clean (111) facet of Cu, reaction Ru(tmm)(CO)3 → Ru(tmm)(CO)2* + CO* (Ru(tmm)(CO)3 = tricarbonyl(trimethylenemethane)ruthenium) at a full inhibitor layer of diethyl sulfide (bound by Et2S → C4H9S* + ½ H2; 2.7 per nm²), lateral cell area: 1.48 nm² | r2SCAN+rVV10 (remark: the inhibitors move aside, over an unknown barrier) | net Bader charge of the reacting Cu atom at the TS 0.11 e | net Bader charge of the reacting Ru atom at the TS 0.62 e | net Bader charge of the reacting C atom at the TS 0.65 e